First-principles data

## IrPdGe2 (Pmn21)
PBEsol results
Debye temperature from elastic constants: 343.9 K

## Mo3Nb2Ta (Cmmm, #65)
PBEsol results
Debye temperature from elastic constants: 357.3 K

## GaAlPtAg3 (Pm, #6)
SevenNet-l3i5 (machine-learned potential) results
Debye temperature from elastic constants: 169.4 K

## Al3RhS6 (R-3, #148)
PBEsol results
Debye temperature from elastic constants: 478.4 K

## Ga4Mg2Ca3 (C2/m, #12)
r2SCAN results
Debye temperature from elastic constants: 331.7 K

## RhLaSi2 (P21/m, #11)
PBEsol results
Debye temperature from elastic constants: 373.6 K

## GaHf5 (Cmmm, #65)
PBEsol results
Debye temperature from elastic constants: 224.2 K

## Ga2CdSiAs4 (I-42m, #121)
PBEsol results
Debye temperature from elastic constants: 313.0 K

## Ti6C5 (C2/m, #12)
PBEsol results
Debye temperature from elastic constants: 886.0 K

## In3Ag2CuMg6Ba3 (Fmm2, #42)
PET-OMAD-S (machine-learned potential) results
Debye temperature from elastic constants: 154.4 K

## CsClF2 (C2/m, #12)
PBEsol results
Debye temperature from elastic constants: 109.8 K

## Bi3TeSe3 (P21/m, #11)
PBEsol results
Debye temperature from elastic constants: 136.8 K

## NbZr5C5 (C2/m, #12)
PBEsol results
Debye temperature from elastic constants: 644.9 K

## WTaTi (P3m1, #156)
PBEsol results
Debye temperature from elastic constants: 302.7 K